Computed values

- zincblende gallium nitride: r²SCAN net spin moment 0.00 μ_B/atom
- triclinic Fr4Sn2S5 in No. 2: r²SCAN net spin moment 0.00 μ_B/atom
- trigonal LuGaWO6 in No. 149: r²SCAN net spin moment 0.00 μ_B/atom
- rhombohedral KTlGa2O4 in No. 148: r²SCAN net spin moment 0.00 μ_B/atom
- hexagonal K2LiCuTe2 in No. 187: r2SCAN+rVV10 net spin moment 0.00 μ_B/atom
- orthorhombic TaVO5 in No. 62: r2SCAN+U net spin moment 0.00 μ_B/atom
- cubic thorium nitride fluoride in No. 216: HSE net spin moment 0.00 μ_B/atom
- Sb2HCl5 in Pm: r2SCAN+D4 net spin moment 0.00 μ_B/atom
- rhombohedral CsKSn2O3 in No. 155: r2SCAN+rVV10 net spin moment 0.00 μ_B/atom
- K4Cu2Sb3Te8 in R-3m: r²SCAN net spin moment 0.00 μ_B/atom
- hexagonal PaRh6GeAs3 in No. 187: r²SCAN net spin moment 0.00 μ_B/atom
- orthorhombic Li2Ba in No. 74: r²SCAN net spin moment 0.00 μ_B/atom
- triclinic PtICl in No. 2: r2SCAN+rVV10 net spin moment 0.00 μ_B/atom
- YOs4B4 in P42/n: r²SCAN net spin moment 0.00 μ_B/atom
- tetragonal Cs2MgSnPo4 in No. 121: r2SCAN+rVV10 net spin moment 0.00 μ_B/atom
- YOI in P4/nmm: r²SCAN net spin moment 0.00 μ_B/atom
- cubic Cs2AgScCl6 in No. 225: GGA-PBE net spin moment 0.00 μ_B/atom
- tetragonal MnOF in No. 88: r²SCAN net spin moment 0.00 μ_B/atom
- orthorhombic barium monoferrite in No. 44: r2SCAN+U net spin moment 0.00 μ_B/atom
- tetragonal Sc2Ni2Sn in No. 127: r²SCAN net spin moment 0.00 μ_B/atom
- tetragonal LaPtGaSi2 in No. 107: r²SCAN net spin moment 0.00 μ_B/atom
- hexagonal Sc2CuSi3 in No. 191: r²SCAN net spin moment 0.00 μ_B/atom
- orthorhombic vanadium pentoxide in No. 43: r2SCAN+U net spin moment 0.00 μ_B/atom
- monoclinic Be3HCl5 in No. 9: r2SCAN+rVV10 net spin moment 0.00 μ_B/atom